DFT results

A surface Al atom (bonded to 3 O, and to Cl of the adsorbate; 0.5 Å above the adsorbate-free surface's top heavy atom) beside the adsorbed product of the step HfCl4 → HfCl3* + Cl* on clean α-Al₂O₃(0001) (surface concentration Γ = 0.73 nm⁻²) was studied in HSE06 ΔSCF on r²SCAN+rVV10 geometries (remark: its lab check passed, but had no case like this; its calibration, in a metal, may not carry over; the product may have lower forms), where its Al 2p3/2 binding energy (referenced to the vacuum level of the adsorbate-free surface, calibrated to one measured line) equals 77.73 eV.
An Al atom (bonded to 2 C and Cl, and to O of the surface) of intact adsorbed AlMe2Cl on Mo(110), with half a layer of O in threefold hollows (2×1) (coverage 0.89 per nm²) was studied in RPBE ΔSCF on r²SCAN+rVV10 geometries (remark: its lab check passed, but had no case like this; its calibration, in a metal, may not carry over; at best metastable, as a reacted form is lower), where its Al 2p3/2 core-level binding energy relative to EF (calibrated against one experimental peak) equals 73.45 eV.
Within r²SCAN ΔSCF on r²SCAN+rVV10 geometries, a surface Al atom (bonded to 3 N and 2 F; 1.7 Å below the adsorbate-free surface's top heavy atom) beside reacted SiCl4 (split into Cl3Si (on F) and Cl (on Al)) on AlN(0001), with three F for every four top Al atoms (coverage 1.00 per nm²) (remark: its lab check passed, but had no case like this; the slab has an unscreened polarization field; the slab's own field lowers the top's lines by roughly 0.55 eV against the substrate's; its calibration, in a metal, may not carry over; other products may be lower) is found to have an Al 2p3/2 binding energy (referenced to the vacuum level of the adsorbate-free surface, calibrated to one measured line) of 80.96 eV.
Within r²SCAN ΔSCF on r²SCAN+rVV10 geometries, a surface Al atom (bonded to 6 Ni and 2 Al, and to Cl of the adsorbate; 0.2 Å above the adsorbate-free surface's top heavy atom; one of 2 alike) beside intact adsorbed InCl3 on bare NiAl(110) (coverage 1.08 per nm²) (remark: its lab check passed, but had no case like this; its calibration, in a metal, may not carry over) is found to have an Al 2p3/2 core-level binding energy relative to EF (calibrated against one experimental peak) of 72.90 eV.
Within PBEsol ΔSCF on r²SCAN+rVV10 geometries, a surface Al atom (bonded to 6 Ru and 3 Al, and to O of the adsorbate; level with the adsorbate-free surface's top heavy atom) beside reacted HCOOH (split into CHO2 (on Al and Ru) and H (on Ru)) on clean RuAl(110) surface (surface concentration Γ = 1.00 nm⁻²) (remark: its lab check passed, but had no case like this; its calibration, in a metal, may not carry over; other products may be lower) is found to have an Al 2p3/2 core-level binding energy relative to EF (calibrated against one experimental peak) of 72.36 eV.
A surface Al atom (bonded to 9 Al, and to Mo of the adsorbate; 0.3 Å below the adsorbate-free surface's top heavy atom) beside the adsorbed product of the step MoF6 → MoF5* + F* on bare Al(111) (coverage 0.91 per nm²) was studied in r²SCAN ΔSCF on r²SCAN+rVV10 geometries (remark: its lab check passed, but had no case like this; the product may have lower forms), where its Al 2p3/2 core-level binding energy relative to EF (calibrated against one experimental peak) equals 72.12 eV, its ΔEB(Al 2p3/2) relative to the substrate line equals -0.53 eV, its Al 2p3/2 initial-state shift vs. the substrate line equals -0.59 eV and its final-state contribution to the Al 2p3/2 core-level shift relative to the substrate peak equals 0.06 eV.
Within PBEsol ΔSCF on r²SCAN+rVV10 geometries, an Al atom (bonded to 3 Cl, and to O of the surface) of intact adsorbed AlCl3 on amorphous SiO₂ with 4.1 Si-CH₃ groups/nm² (surface concentration Γ = 0.69 nm⁻²) (remark: its lab check passed, but had no case like this; one small patch, and a learned potential made the glass; its calibration, in a metal, may not carry over) is found to have an Al 2p3/2 binding energy (referenced to the vacuum level of the adsorbate-free surface, calibrated to one measured line) of 79.84 eV.